First-principles data

Compound & System & Theory & Remark & ⁷¹Ga quadrupole coupling C_Q (eQV_zz/h) [MHz] & η$_{Q}$ \\
\hline
amorphous gallium-zinc oxide (1:1 Ga:Zn) & Ga atom (neighbours O at 1.78, 1.84 and 1.91 Å; H at 1.67 Å; nearest metal Zn at 2.90 Å; 1.67 Å from the defect) at an O vacancy holding one H (charge -1; as H on metal; the missing O was bonded to 2 Ga and 2 Zn; nearest metals Zn at 1.9 Å, Ga at 2.1 Å, Ga at 2.1 Å, Zn at 2.2 Å and Zn at 3.2 Å) & HSE06 on r²SCAN geometries & such values missed their lab check; a learned potential made the glass; metals trap two of the electrons, and in HSE06 such forms are almost never as stable as charge +1; the sign means little, as η is near 1 & -22.7 & 0.99 \\